{"formula": "hydroxylated (-111) face of monoclinic-phase HfO2 with singly coordinated OH at 2.3 nm⁻² and bridging OH at 2.3 nm⁻²", "case": "band of the skeletal bend at Si bonded to two C, N and O (mixed with the Hf-O stretch of O bonded to Hf and Si; the higher in wavenumber of 2 such; one mode per cell) at the reacting site after the step O-H* + SiMe2(NMe2)2 → O-SiMe2(NMe2)* + HNMe2, 1.3 nm² cell", "xc": "rev-vdW-DF2", "remark": "not checked against measurements; the product may have lower forms; less sure, as it couples to atoms that were held", "IR intensity per cell with the field normal to the surface [km/mol]": 27}
{"formula": "diamond(111), with one H on each top C atom", "case": "band of the skeletal bend at Mo bonded to C, Cl and two O (mixed with the Mo-Cl stretch of Cl bonded to Mo; one mode per cell) at the reacting site after the step C-H* + MoO2Cl2 → C-MoO2Cl* + HCl, 0.9 nm² cell", "xc": "DFT-PBEsol", "remark": "not checked against measurements; the product may have lower forms; less sure, as it couples to atoms that were held; rough, from few k-points", "sum of the two in-plane components of the infrared intensity per cell [km/mol]": 0.3}
{"formula": "4H-SiC(0001), with one H on each top Si atom", "case": "band of the Si-H stretch of SiH bonded to three C (3 modes per cell) at the reacting site after the step Si-H* + SiMe3(NMe2) → Si-SiMe3* + HNMe2, 1.0 nm² cell", "xc": "DFT-PBEsol", "remark": "not checked against measurements; the product may have lower forms; rough, from few k-points", "sum of the two in-plane components of the infrared intensity per cell [km/mol]": 8.9}
{"formula": "otherwise chlorine-saturated 2×1 silicon (001) surface", "case": "band of the bend of SeH bonded to Si (one mode per cell) at the reacting site after the step H2Se(g) → SeH* + H* (at the two atoms of one dimer (bare Si and bare Si)), 2.4 nm² cell", "xc": "rev-vdW-DF2", "remark": "not checked against measurements; the product may have lower forms", "IR intensity per cell with the field normal to the surface [km/mol]": 0.0}